{"compound": "ordered YSb₀.₂₅As₀.₇₅", "space_group": "Pm3̄m", "method": "WC", "remark": "doubtful: it includes the strain energy of another functional's geometry", "energy of mixing from YSb and YAs in the Fm-3m structure [meV/atom]": 44.93}
{"compound": "ordered YSb₀.₇₅As₀.₂₅", "space_group": "Pm3̄m", "method": "HSE06", "remark": "doubtful: it includes the strain energy of another functional's geometry", "energy of mixing from YSb and YAs in the Fm-3m structure [meV/atom]": 42.55}